First-principles data

| compound | space group | functional | formation energy from the elements [eV atom⁻¹] |
|---|---|---|---|
| Al1 Mo2 W1 | P4_2/mmc | PET-OMAD-S (machine-learned potential) | -0.17 |
| Be1 Te4 Zn3 | Pm | PBEsol | -0.37 |
| Hf1 Se8 Sn3 | P-3m1 | rVV10 | -0.51 |
| Ca1 Pr2 S3 | P-3m1 | PET-OMat-S (machine-learned potential) | -2.06 |
| Si3GeN4 | Pm | r²SCAN+D3(BJ) | -0.78 |
| As1 Sn2 Te1 | R-3m | SevenNet-0 (machine-learned potential) | -0.19 |
| Br1 Cl3 F4 Rb2 Sc2 | I4mm | HSE06 | -3.07 |
| Li2 Mg1 O2 Se2 Sr2 | I4/mmm | MACE-MPA-0+D3(BJ) (machine-learned potential) | -2.20 |
| Cd4 Mg1 S2 Se3 | R3m | PET-OMAD-S+D3(BJ) (machine-learned potential) | -0.70 |
| Al2 Ca1 F2 O8 Si2 Sr1 | C2 | r²SCAN+D3(BJ)-ATM | -3.45 |
| Co3 Cs2 K1 Se6 | C2/m | PET-OMat-S (machine-learned potential) | -0.51 |
| Sr2NiAl2Ga | P-6m2 | LDA | -0.28 |
| Hf1 Mg1 Ti2 | P4/mmm | PBEsol | 0.15 |
| Al1 Ge1 Mo6 | Pm-3 | r²SCAN+rVV10 | -0.23 |
| C1 Hf2 Mo2 N2 | Imm2 | PBEsol | -0.84 |
| Bi1 K2 Sc1 Te4 | P2/m | HSE06 | -1.07 |